{"formula": "isolated neutral H–Li diatomic system", "case": "lowest-energy state found, with respect to the isolated atoms", "xc": "scalar-relativistic LDA", "remark": "not checked against measurements", "two-body interaction energy at 0.25 Å separation [eV]": 65.12, "two-body interaction energy at 0.3 Å separation [eV]": 47.64, "two-body interaction energy at 0.35 Å separation [eV]": 36.40, "two-body interaction energy at 0.4 Å separation [eV]": 28.58, "two-body interaction energy at 0.45 Å separation [eV]": 22.72, "two-body interaction energy at 0.5 Å separation [eV]": 18.07}
{"formula": "isolated neutral O–Cl diatomic system", "case": "lowest-energy state found, with respect to the isolated atoms", "xc": "scalar-relativistic LDA", "remark": "not checked against measurements", "two-body interaction energy at 1.4 Å separation [eV]": -3.999}
{"formula": "isolated neutral F–W diatomic system", "case": "lowest-energy state found, with respect to the isolated atoms", "xc": "scalar-relativistic MP2", "remark": "not checked against measurements", "two-body interaction energy at 0.2 Å separation [eV]": 10376.2, "two-body interaction energy at 0.3 Å separation [eV]": 4110.9, "two-body interaction energy at 0.35 Å separation [eV]": 2725.9, "two-body interaction energy at 0.4 Å separation [eV]": 1872.8, "two-body interaction energy at 0.45 Å separation [eV]": 1328.5, "two-body interaction energy at 0.5 Å separation [eV]": 963.2}
{"formula": "isolated neutral Co–Hf diatomic system", "case": "lowest-energy state found, with respect to the isolated atoms", "xc": "scalar-relativistic r2SCAN", "remark": "not checked against measurements", "two-body interaction energy at 0.3 Å separation [eV]": 10607.1, "two-body interaction energy at 0.35 Å separation [eV]": 7015.5, "two-body interaction energy at 0.4 Å separation [eV]": 4725.1, "two-body interaction energy at 0.45 Å separation [eV]": 3275.0, "two-body interaction energy at 0.5 Å separation [eV]": 2334.8, "two-body interaction energy at 0.6 Å separation [eV]": 1248.9}
{"formula": "isolated neutral Cu–Hf diatomic system", "case": "lowest-energy state found, with respect to the isolated atoms", "xc": "scalar-relativistic r2SCAN", "remark": "not checked against measurements", "two-body interaction energy at 0.8 Å separation [eV]": 401.9, "two-body interaction energy at 0.9 Å separation [eV]": 234.2}
{"formula": "isolated neutral F–Co diatomic system", "case": "lowest-energy state found, with respect to the isolated atoms", "xc": "scalar-relativistic CCSD(T)", "remark": "not checked against measurements", "two-body interaction energy at 0.4 Å separation [eV]": 951.9, "two-body interaction energy at 0.45 Å separation [eV]": 658.7, "two-body interaction energy at 0.5 Å separation [eV]": 464.1, "two-body interaction energy at 0.6 Å separation [eV]": 245.2, "two-body interaction energy at 0.7 Å separation [eV]": 139.7, "two-body interaction energy at 0.8 Å separation [eV]": 83.25}
{"formula": "an isolated pair of neutral Be and In atoms", "case": "lowest electronic state found, relative to the separate atoms", "xc": "scalar-relativistic LDA", "remark": "not checked against measurements", "two-body interaction energy at 0.125 Å separation [eV]": 8969.8, "two-body interaction energy at 0.15 Å separation [eV]": 6527.3, "two-body interaction energy at 0.2 Å separation [eV]": 3873.7, "two-body interaction energy at 0.25 Å separation [eV]": 2469.8, "two-body interaction energy at 0.3 Å separation [eV]": 1630.6, "two-body interaction energy at 0.35 Å separation [eV]": 1114.9}
{"formula": "isolated neutral Ti–Te diatomic system", "case": "lowest-energy state found, with respect to the isolated atoms", "xc": "scalar-relativistic Hartree-Fock", "remark": "not checked against measurements", "two-body interaction energy at 0.25 Å separation [eV]": 11617.4, "two-body interaction energy at 0.3 Å separation [eV]": 7480.4, "two-body interaction energy at 0.35 Å separation [eV]": 5050.4, "two-body interaction energy at 0.4 Å separation [eV]": 3548.5, "two-body interaction energy at 0.45 Å separation [eV]": 2582.4, "two-body interaction energy at 0.5 Å separation [eV]": 1923.0}
{"formula": "isolated neutral Zr–Te diatomic system", "case": "lowest-energy state found, with respect to the isolated atoms", "xc": "scalar-relativistic CCSD(T)", "remark": "not checked against measurements", "two-body interaction energy at 0.9 Å separation [eV]": 385.2, "two-body interaction energy at 1 Å separation [eV]": 253.3, "two-body interaction energy at 1.1 Å separation [eV]": 171.2, "two-body interaction energy at 1.2 Å separation [eV]": 117.1, "two-body interaction energy at 1.3 Å separation [eV]": 79.98, "two-body interaction energy at 1.5 Å separation [eV]": 36.87}
{"formula": "isolated neutral Ta–Tl diatomic system", "case": "lowest-energy state found, with respect to the isolated atoms", "xc": "scalar-relativistic r2SCAN", "remark": "not checked against measurements; lacks spin-orbit coupling, which matters here", "two-body interaction energy at 1.2 Å separation [eV]": 137.3, "two-body interaction energy at 1.3 Å separation [eV]": 90.44, "two-body interaction energy at 1.4 Å separation [eV]": 60.05, "two-body interaction energy at 1.5 Å separation [eV]": 39.99, "two-body interaction energy at 1.6 Å separation [eV]": 26.59, "two-body interaction energy at 1.8 Å separation [eV]": 11.47}
{"formula": "isolated neutral K–Ti diatomic system", "case": "lowest-energy state found, with respect to the isolated atoms", "xc": "scalar-relativistic r2SCAN", "remark": "not checked against measurements", "two-body interaction energy at 0.5 Å separation [eV]": 886.5, "two-body interaction energy at 0.6 Å separation [eV]": 530.4, "two-body interaction energy at 0.7 Å separation [eV]": 323.8}
{"formula": "isolated neutral Tc–La diatomic system", "case": "lowest-energy state found, with respect to the isolated atoms", "xc": "scalar-relativistic CCSD(T)", "remark": "not checked against measurements", "two-body interaction energy at 0.35 Å separation [eV]": 8991.2, "two-body interaction energy at 0.4 Å separation [eV]": 6206.3, "two-body interaction energy at 0.45 Å separation [eV]": 4473.4, "two-body interaction energy at 0.5 Å separation [eV]": 3308.7, "two-body interaction energy at 0.6 Å separation [eV]": 1869.6, "two-body interaction energy at 0.7 Å separation [eV]": 1076.8}
{"formula": "an isolated pair of neutral Be and Ta atoms", "case": "lowest electronic state found, relative to the separate atoms", "xc": "scalar-relativistic CCSD(T)", "remark": "not checked against measurements; lacks spin-orbit coupling, which matters here", "two-body interaction energy at 2.2 Å separation [eV]": -0.393}
{"formula": "isolated neutral Sb–W diatomic system", "case": "lowest-energy state found, with respect to the isolated atoms", "xc": "scalar-relativistic CCSD(T)", "remark": "not checked against measurements; lacks spin-orbit coupling, which matters here", "two-body interaction energy at 1.8 Å separation [eV]": 7.712, "two-body interaction energy at 2 Å separation [eV]": 0.864, "two-body interaction energy at 2.2 Å separation [eV]": -1.837, "two-body interaction energy at 2.4 Å separation [eV]": -2.577}
{"formula": "isolated neutral H–Co diatomic system", "case": "lowest-energy state found, with respect to the isolated atoms", "xc": "scalar-relativistic CCSD(T)", "remark": "not checked against measurements", "two-body interaction energy at 0.05 Å separation [eV]": 5399.2, "two-body interaction energy at 0.07 Å separation [eV]": 3413.1, "two-body interaction energy at 0.1 Å separation [eV]": 2018.5, "two-body interaction energy at 0.125 Å separation [eV]": 1423.3, "two-body interaction energy at 0.15 Å separation [eV]": 1054.5, "two-body interaction energy at 0.2 Å separation [eV]": 628.5}
{"formula": "isolated neutral He–Au diatomic system", "case": "lowest-energy state found, with respect to the isolated atoms", "xc": "scalar-relativistic ωB97M-V", "remark": "not checked against measurements", "two-body interaction energy at 0.8 Å separation [eV]": 52.27, "two-body interaction energy at 0.9 Å separation [eV]": 32.13, "two-body interaction energy at 1 Å separation [eV]": 19.94, "two-body interaction energy at 1.1 Å separation [eV]": 12.48, "two-body interaction energy at 1.2 Å separation [eV]": 7.908, "two-body interaction energy at 1.3 Å separation [eV]": 5.108}
{"formula": "isolated neutral Se–Mo diatomic system", "case": "lowest-energy state found, with respect to the isolated atoms", "xc": "scalar-relativistic CCSD(T)", "remark": "not checked against measurements", "two-body interaction energy at 0.45 Å separation [eV]": 3033.6, "two-body interaction energy at 0.5 Å separation [eV]": 2201.1, "two-body interaction energy at 0.6 Å separation [eV]": 1164.5, "two-body interaction energy at 0.7 Å separation [eV]": 670.8, "two-body interaction energy at 0.8 Å separation [eV]": 413.5, "two-body interaction energy at 0.9 Å separation [eV]": 264.2}
{"formula": "isolated neutral Br–Lu diatomic system", "case": "lowest-energy state found, with respect to the isolated atoms", "xc": "scalar-relativistic LDA", "remark": "not checked against measurements", "two-body interaction energy at 0.35 Å separation [eV]": 8528.0, "two-body interaction energy at 0.4 Å separation [eV]": 5786.3, "two-body interaction energy at 0.45 Å separation [eV]": 4066.0, "two-body interaction energy at 0.5 Å separation [eV]": 2926.2, "two-body interaction energy at 0.6 Å separation [eV]": 1544.5, "two-body interaction energy at 0.7 Å separation [eV]": 853.4}
{"formula": "an isolated pair of neutral Fe and Hf atoms", "case": "lowest electronic state found, relative to the separate atoms", "xc": "scalar-relativistic PBE0", "remark": "not checked against measurements", "two-body interaction energy at 0.7 Å separation [eV]": 662.2, "two-body interaction energy at 0.8 Å separation [eV]": 364.1, "two-body interaction energy at 0.9 Å separation [eV]": 205.3}
{"formula": "isolated neutral F–Cd diatomic system", "case": "lowest-energy state found, with respect to the isolated atoms", "xc": "scalar-relativistic MP2", "remark": "not checked against measurements", "two-body interaction energy at 0.5 Å separation [eV]": 866.7, "two-body interaction energy at 0.6 Å separation [eV]": 480.4, "two-body interaction energy at 0.7 Å separation [eV]": 280.3, "two-body interaction energy at 0.8 Å separation [eV]": 170.4, "two-body interaction energy at 0.9 Å separation [eV]": 106.3, "two-body interaction energy at 1 Å separation [eV]": 67.04}
{"formula": "isolated neutral Mg–Ru diatomic system", "case": "lowest-energy state found, with respect to the isolated atoms", "xc": "scalar-relativistic Hartree-Fock", "remark": "not checked against measurements", "two-body interaction energy at 0.5 Å separation [eV]": 1031.5, "two-body interaction energy at 0.6 Å separation [eV]": 577.9, "two-body interaction energy at 0.7 Å separation [eV]": 349.3, "two-body interaction energy at 0.8 Å separation [eV]": 224.1, "two-body interaction energy at 0.9 Å separation [eV]": 146.3, "two-body interaction energy at 1 Å separation [eV]": 95.14}
{"formula": "isolated neutral Zn–Cd diatomic system", "case": "lowest-energy state found, with respect to the isolated atoms", "xc": "scalar-relativistic LDA", "remark": "not checked against measurements", "two-body interaction energy at 0.35 Å separation [eV]": 5990.6, "two-body interaction energy at 0.4 Å separation [eV]": 4176.7, "two-body interaction energy at 0.45 Å separation [eV]": 3013.4, "two-body interaction energy at 0.5 Å separation [eV]": 2153.8, "two-body interaction energy at 0.6 Å separation [eV]": 1139.6, "two-body interaction energy at 0.7 Å separation [eV]": 656.4}
{"formula": "isolated neutral Cu–Pt diatomic system", "case": "lowest-energy state found, with respect to the isolated atoms", "xc": "scalar-relativistic PBE0", "remark": "not checked against measurements; lacks spin-orbit coupling, which matters here", "two-body interaction energy at 1 Å separation [eV]": 162.9, "two-body interaction energy at 1.1 Å separation [eV]": 100.8, "two-body interaction energy at 1.2 Å separation [eV]": 62.65, "two-body interaction energy at 1.3 Å separation [eV]": 38.82, "two-body interaction energy at 1.4 Å separation [eV]": 23.58, "two-body interaction energy at 1.5 Å separation [eV]": 13.75}
{"formula": "isolated neutral Ar–Cs diatomic system", "case": "lowest-energy state found, with respect to the isolated atoms", "xc": "scalar-relativistic ωB97M-V", "remark": "not checked against measurements", "two-body interaction energy at 0.6 Å separation [eV]": 1006.4, "two-body interaction energy at 0.7 Å separation [eV]": 612.9, "two-body interaction energy at 0.8 Å separation [eV]": 401.5, "two-body interaction energy at 0.9 Å separation [eV]": 274.3, "two-body interaction energy at 1 Å separation [eV]": 192.5, "two-body interaction energy at 1.1 Å separation [eV]": 136.4}